First-principles data

1. HfCu in P4/nmm: r2SCAN+D4 ρ 12.13 g cm⁻³, signed distance to the hull of all other phases (positive above) 25 meV/atom, DOS(E$_{F}$) 0.54 per eV per atom
2. ordered WGe$_{0.25}$Si$_{1.75}$ in P4/mmm: r²SCAN volume 13.8 Å³ per atom
3. ScZr4Pd5Pt10 in P4/m: revTPSS volume 15.8 Å³ per atom
4. ZrTe$_{3}$ (zirconium tritelluride) in P2$_{1}$/m: r2SCAN+rVV10, from the Fermi surface directionally averaged Drude plasma energy 3.33 eV
5. Th3P4-type zirconium(IV) nitride: r2SCAN+rVV10 net magnetic moment μ 0.00 μ_B/atom
6. ordered TaFe$_{2}$In$_{0.5}$Ga$_{0.5}$ in P4/mmm: r²SCAN bulk modulus K 157 GPa
7. InAl4As5 in P21, (101) surface: r2SCAN+rVV10 surface energy σ 0.85 J/m2
8. CoCrB$_{2}$O$_{6}$ in C2/c: r2SCAN+U ρ 4.89 g cm⁻³, signed distance to the hull of all other phases (positive above) 61 meV/atom
9. Bi7Te in Pnnm, wavelength: 633, thickness: 10: r2SCAN+rVV10, for the best-conducting or the mean polarisation energy ħω_pl of the lowest plasma resonance (highest-conductivity or mean polarisation) 14.08 eV
10. Be$_{2}$GeO$_{4}$ in Pnnm: r²SCAN modulus of rigidity 143 GPa, elastic modulus 353 GPa
11. ErPd5As in P4/mmm, (1 1 2)-oriented surface: r²SCAN electron work function 4.47 eV
12. Ge$_{10}$Te$_{3}$ in Im$\bar{3}$: r2SCAN+rVV10 ρ 5.73 g cm⁻³, signed distance to the hull of all other phases (positive above) 34 meV/atom, atomisation energy per atom 3.69 eV per atom
13. Ag8Nb9S17F in P63mc: r2SCAN+rVV10 ρ 5.60 g cm⁻³, signed distance to the hull of all other phases (positive above) 30 meV/atom, atomisation energy per atom 4.99 eV per atom
14. Ba$_{2}$C$_{6}$N in P$\bar{3}$m1: r²SCAN bulk modulus K 109 GPa
15. Li$_{2}$CuVSe$_{2}$S$_{2}$ in Pmn2$_{1}$: r²SCAN net magnetic moment μ 0.00 μ_B/atom
16. BaThO$_{3}$ (barium thorate) in R3c: HSE E$_{f}$ -3.44 eV per atom
17. ordered AgGa$_{0.5}$Al$_{0.5}$Te$_{2}$ in I$\bar{4}$2m, temperature: 600, bands: hse06, carriers: electrons, doping: 19: perturbation theory (r2SCAN) ion-clamped dielectric constant passed to AMSET 9.0
18. ScGa$_{2}$RhO$_{6}$ in Cm: r²SCAN volume 11.4 Å³ per atom
19. RuOs$_{3}$ in P6$_{3}$/mmc: r²SCAN net magnetic moment μ 0.00 μ_B/atom
20. BaMg3GeN4 in Cm, (100) surface: r²SCAN (remark: may be polar) surface energy σ 1.10 J/m2
21. Ti$_{2}$Ag$_{5}$B$_{2}$ in Pmmn, (001) surface plane: r²SCAN surface energy σ 1.02 J/m2
22. Li2Ti3O6 in I41/amd: r2SCAN, for the best-conducting or the mean polarisation energy ħω_pl of the lowest plasma resonance (highest-conductivity or mean polarisation) 2.03 eV
23. wurtzite AlN in P63mc, temperature: 500: Boltzmann equation in the hybrid HSE06 direction-averaged lattice thermal conductivity κ$_{lat}$ at 500 K from the HSE06 phonon BTE 158.85 W/(m K), smallest principal value of the HSE06 BTE lattice thermal conductivity tensor at 500 K 149.93 W/(m K), lattice thermal conductivity anisotropy ratio κ$_{max}$/κ$_{min}$ at 500 K (BTE, HSE06) 1.09, HSE06 mean relative line width of the phonon modes at 500 K from the Peierls-Boltzmann equation 0.39 %, relative coherence contribution to the lattice thermal conductivity at 500 K (BTE, HSE06) 0.12 %
24. CsScBr$_{4}$ in P2$_{1}$/c: HSE E$_{f}$ -1.97 eV per atom